{"formula": "V3Ga3N8", "sg": "P-6", "case": "uniaxial strain ε = -0.8% along [11-20]", "xc": "DFT (PBEsol)", "V/N [Å3/atom]": 12.8}